{"formula": "FePS", "sg": "P21/c, monoclinic", "case": "Ru incorporated on the Fe sublattice (Ru_Fe), 1 out of 12", "experiment": "undoped FePS (arsenopyrite type, P21/c): band gap = 0.25 eV (ceramic, thermal gap, from resistivity above 500 K, resistivity vs temperature)", "xc": "HSE06 hybrid DFT", "remark": "doubtful: the cell isn't fully relaxed", "calculated maximum gap around the Fermi energy [eV]": 1.383, "calculated HOMO-LUMO gap [eV]": 1.383}
{"formula": "TaNb2Co9", "case": "slab model of the (0001) surface, slab thickness of about 12 Å, indexed in the ordered cell, Co atoms nearest the surface replaced with Al", "xc": "HSE06 hybrid DFT", "density of states within about 0.2 eV of the Fermi energy [states/eV per atom]": 0.288, "spin polarisation in the vicinity of the Fermi level [%]": 9.19, "maximum local spin moment [μ_B]": 1.605}